Calculated properties

2H-GaAs(10$\bar{1}$0) slab by r2SCAN -> ionization potential (IP) 5.09 eV [measured: GaAs (F-43m): ionisation energy 5.56 eV]
AuCuS(021) slab in Cmme by r2SCAN -> ionization potential (IP) 5.62 eV
Cd$_2$HgS$_3$(010) slab in Cc by r2SCAN+rVV10 -> ionization potential (IP) 6.17 eV
Ba3ThS7 in Imm2, (100) surface by r2SCAN+rVV10 -> ionization potential (IP) 4.62 eV
Bi$_2$S$_3$(0001) slab in R$\bar{3}$m by r2SCAN+D4 -> ionization potential (IP) 6.43 eV
ordered Hg$_{0.2}$Cd$_{0.8}$Te(11$\bar{2}$0) slab in R3m by r2SCAN -> ionization potential (IP) 5.41 eV
Pr6OsO12 in R-3, (0001) surface by r2SCAN (remark: 4f levels left out) -> ionization potential (IP) 4.58 eV
CdHgPCl(010) slab in Pna2$_1$ by r2SCAN+rVV10 -> ionization potential (IP) 6.25 eV
PtCaO$_3$(130) slab in Cmcm by r2SCAN -> ionization potential (IP) 4.27 eV
wolframite-type ScTaO4 in P2/c, (010) surface by r2SCAN -> ionization potential (IP) 7.29 eV
ScInO3 in P63cm, (11-20) surface by r2SCAN -> ionization potential (IP) 6.16 eV
Lu$_4$Ra$_3$O$_9$(01$\bar{1}$2) slab in R$\bar{3}$ by r2SCAN -> ionization potential (IP) 3.96 eV
ordered CuGa$_{0.5}$Al$_{0.5}$O$_2$(10$\bar{1}$0) slab in P$\bar{3}$m1 by r2SCAN -> ionization potential (IP) 4.92 eV
ZrCaN$_2$(10$\bar{1}$4) slab in R$\bar{3}$m by r2SCAN -> ionization potential (IP) 3.44 eV
Ag$_2$GeO$_3$(110) slab in Cmc2$_1$ by r2SCAN -> ionization potential (IP) 6.63 eV
alpha-TaO$_5$P(001) slab by r2SCAN -> ionization potential (IP) 9.23 eV